| crystal | space group | system | theory | remark | result |
|---|---|---|---|---|---|
| Ba2TeO5 | C2 | - | r2SCAN shifted to the HSE06 gap | - | refractive index along the b axis at 589 nm 1.72; n (λ = 589 nm, E at 11° to a) 1.77; n(589 nm) at 22° from c 1.79 |
| La-Ru-Ga compound LaRuGa2 | P21/m | - | r2SCAN | - | La 5d orbital occupancy per atom 2.2; centroid of the occupied La 5d PDOS (E_F = 0) -2.77 eV; La 4f orbital occupancy per atom 0.3; centroid of the occupied La 4f PDOS (E_F = 0) -1.55 eV; Ru 4d orbital occupancy per atom 7.4; centroid of the occupied Ru 4d PDOS (E_F = 0) -2.13 eV |
| Cr-Ni-Pt compound CrNi2Pt3 | Cmmm | - | r2SCAN | - | volume scaling exponent of the magnetic moment 2.02; B 204 GPa |
| Sr6Pd5O15 (strontium palladium oxide) | C2 | - | r2SCAN | - | Pd 4d orbital occupancy per atom 8.0; DOS-weighted average of E − E_VBM over occupied Pd 4d states -3.95 eV; O 2p orbital occupancy per atom 5.0; DOS-weighted average of E − E_VBM over occupied O 2p states -3.14 eV |
| Mg3AuIn | C2/m | - | r2SCAN | - | E_f -0.30 eV atom⁻¹ |
| Na2Ba3(CN2)4 | P21/c | - | r2SCAN shifted to the HSE06 gap | - | optical absorption edge at 1 μm⁻¹ (direct transitions only) 5.01 eV; calculated blueshift of the absorption onset from the bandgap 0.44 eV; optical absorption edge at 10 μm⁻¹ (direct transitions only) 5.13 eV; direct absorption coefficient at 589 nm 0.00 per μm; maximum theoretical PV efficiency for a 0.5-micrometer-thick absorber (direct absorption only) 0.0 % |
| La-Sn compound La2Sn | Pnma | 119Sn Mössbauer spectrum | r2SCAN | - | Sn Mössbauer isomer shift with respect to CaSnO3 or SnO2 1.85 mm/s; electric quadrupole splitting at the tin nucleus 0.61 mm/s; electric field gradient (EFG) V_zz at tin nuclei -6.44 ×10²¹ V/m²; (V_xx − V_yy)/V_zz at the Sn site 0.95 |
| Ba-Y-Pd-In compound BaYPd2In4 | Amm2 | - | r2SCAN | - | electric field gradient (EFG) V_zz at barium nuclei -3.15 ×10²¹ V/m²; (V_xx − V_yy)/V_zz at the Ba site 0.93; magnitude of e²qQ/h at the Ba site 18.0 MHz; position of the highest-frequency peak in the barium NQR spectrum 10.2 MHz; electric field gradient (EFG) V_zz at yttrium nuclei 8.34 ×10²¹ V/m²; (V_xx − V_yy)/V_zz at the Y site 0.71 |
| Ag2CdGeTe4 | I-4 | - | r2SCAN+rVV10 | - | stiffness coefficient c16 -0.2 GPa |
| BaPt2Si4 | I4/mmm | - | r2SCAN | - | average volume of barium atoms by Bader partitioning 26.6 Å³; average volume of platinum atoms by Bader partitioning 28.6 Å³; average volume of silicon atoms by Bader partitioning 16.4 Å³ |
| V3AlC (vanadium aluminum carbide) | Cmcm | - | r2SCAN | - | electric field gradient (EFG) V_zz at aluminum nuclei 2.36 ×10²¹ V/m²; (V_xx − V_yy)/V_zz at the Al site 0.89; magnitude of e²qQ/h at the Al site 8.37 MHz; position of the highest-frequency peak in the aluminum NQR spectrum 2.26 MHz; electric field gradient (EFG) V_zz at carbon nuclei 0.59 ×10²¹ V/m²; (V_xx − V_yy)/V_zz at the C site 0.06 |
| Sr-Pt-Cu-Al compound Sr2Pt3CuAl4 | P-4m2 | - | r2SCAN | metallic, and in good metals electrons carry most of the heat | longitudinal sound velocity v_L 4.05 km s⁻¹; v_t 1.72 km s⁻¹; Debye velocity 1.94 km s⁻¹; Debye characteristic temperature 215 K; glass limit of κ_lat 0.57 W m⁻¹ K⁻¹ |